First-principles data

NaSrGeNbO₆ (F4̄3m) | HSE06 | theoretical smallest valence-to-conduction band gap at the same k-point 4.672 eV
C₈H₅ClN₄ (P1̄), at a pressure of 3 GPa | r2SCAN+D3(BJ)-ATM | theoretical smallest valence-to-conduction band gap at the same k-point 2.840 eV
LiSr₂CuO₄ (P4/mmm) | B3PW91 | theoretical smallest valence-to-conduction band gap at the same k-point 2.713 eV
C14H8Se2 (Pbca), at 1 GPa | N12 | theoretical smallest valence-to-conduction band gap at the same k-point 2.514 eV
Ga₂PAs (P3m1) | HSEsol | theoretical smallest valence-to-conduction band gap at the same k-point 1.554 eV [expt.: GaP0.5As0.5 (alloy, F-43m): smallest direct gap 2.04 eV (polycrystal, 1e+17 carriers per cm³, 300 K, electroreflectance)]
C6H4BrNO (P21) | r2SCAN+D4 | theoretical smallest valence-to-conduction band gap at the same k-point 0.954 eV
Tl₂Te₅ (Cmc2₁) | HSE06 | theoretical smallest valence-to-conduction band gap at the same k-point 0.424 eV
WAlO₄ (C2/m), (001) biaxial strain, ε = +1.2% | PBEsol | theoretical smallest valence-to-conduction band gap at the same k-point 1.135 eV
C₁₄H₁₄Cl₂ZnN₂O (P1̄) | DD-PBE0 | theoretical smallest valence-to-conduction band gap at the same k-point 4.017 eV
Ge₂SnSiO₈ (Pmmm), +2% uniaxial deformation along [001] | GW (G0W0 from PBEsol) | theoretical smallest valence-to-conduction band gap at the same k-point 3.581 eV
SiC₂N₄ (Pn3̄m), (111) biaxial strain, ε = +1.2% | GW (G0W0 from HSE06) (remark: doubtful: the step to a band edge, which was taken from another method's bands, may not hold here) | theoretical smallest valence-to-conduction band gap at the same k-point 6.810 eV
Cd₄GeSiO₈ (P2/m), in the Cd₄SnSiO₈ lattice | GW (G0W0 from r2SCAN) | theoretical smallest valence-to-conduction band gap at the same k-point 1.712 eV
C5H5Br5 (P21/c) | PBEsol0 | theoretical smallest valence-to-conduction band gap at the same k-point 5.649 eV
AlGaV₂O₈ (Cm), in the AlGaNb₂O₈ lattice | TPSS | theoretical smallest valence-to-conduction band gap at the same k-point 2.271 eV
NaSrHgBi (F4̄3m), (001) biaxial strain, ε = -3% | HSE06 | theoretical smallest valence-to-conduction band gap at the same k-point 0.555 eV | elastic strain energy 11.62 meV atom⁻¹ | half-trace of the in-plane stress tensor (compression negative) -1.972 GPa
MgGa₂HfO₆ (R3) | HSE06 | theoretical smallest valence-to-conduction band gap at the same k-point 5.474 eV | reciprocal of the direction-averaged inverse hole effective mass 2.145 m₀ | median photon energy of the optical transitions 11.53 eV